DFT results

Within r2SCAN with semicore states, an O atom (bonded to 2 In and 1 Zn at 1.89 to 2.05 Å) in amorphous InGaZnO4 of low density (5.53 g/cm³) (defect-free, quenched sample 6) (remark: such values missed their lab check; a learned potential made the glass) is found to have a ¹⁷O quadrupole coupling C_Q (eQV_zz/h) of 4.90 MHz.